reaction Rh(MeCp)(chd)* → Rh(cyclo[C(CH2)CHCHCHCH])(chd)* + H* on Rh(211) precovered with 11.2 H per nm², 1.78 nm² cell, chd: 1,3-cyclohexadiene / harmonic transition-state theory on rev-vdW-DF2 (remark: this method missed its lab check on clean surfaces' barriers; an adsorbate's ring lies on the surface, and has nearly left its metal; the saddle has no imaginary mode on a rigid slab; may be too fast, as any rise to the separated fragments isn't counted) / lg(k_fwd/s⁻¹) at 200 °C 5.7 / lg(k_fwd/s⁻¹) at 300 °C 6.9 / lg(k_fwd/s⁻¹) at 400 °C 7.7
the reaction Ru(C2H5)Cp(CO)2* → Ru(C2H5)(CO)2* + (Cp)* on Ru(10-15) precovered with 8.9 O per nm², 1.69 nm² cell / harmonic transition-state theory on RPBE//rev-vdW-DF2 (remark: the layer rearranges into a higher form than its reference, and a lower one may exist; the layer has a lower arrangement that the search missed; the search may have missed a lower arrangement of the layer; DFT didn't follow the whole path; may be too fast, as any rise to the separated fragments isn't counted) / lg(k_fwd/s⁻¹) at 200 °C -14.5 / lg(k_fwd/s⁻¹) at 300 °C -9.7 / lg(k_fwd/s⁻¹) at 400 °C -6.3
SiH3OC(CF3)(CHC(CF3)(O))* → hfac* + SiH3* on Ir(111), hfac: hexafluoroacetylacetonate / harmonic transition-state theory on optB88-vdW//rev-vdW-DF2 (remark: the same calculation in rev-vdW-DF2 missed its lab check on barriers; the path may rise further; it probably has a faster way to split; only an estimate, as no saddle converged; further bonds break past the saddle) / lg(k_fwd/s⁻¹) at 200 °C 10.8 / lg(k_fwd/s⁻¹) at 300 °C 11.1 / lg(k_fwd/s⁻¹) at 400 °C 11.2 / log10 of the reverse rate coefficient in s⁻¹ per surface site at 300 °C, for unit coverages of the reacting species -3.5 / log10 of the reaction probability per gas-surface collision at 300 °C -4.3
MoOCl3(ads) → MoCl3(ads) + O(ads) on Mo(110) at a CO precoverage of 10.7 nm⁻², surface cell area 1.12 nm² / harmonic transition-state theory on optB88-vdW//rev-vdW-DF2 (remark: the same calculation in rev-vdW-DF2 missed its lab check on clean surfaces' barriers; an adsorbed state may be short-lived; it may split as it lands; the saddle has no imaginary mode on a rigid slab; an earlier saddle may be higher; may be too fast, as any rise to the separated fragments isn't counted) / lg(k_fwd/s⁻¹) at 200 °C 11.3 / lg(k_fwd/s⁻¹) at 300 °C 11.5 / lg(k_fwd/s⁻¹) at 400 °C 11.6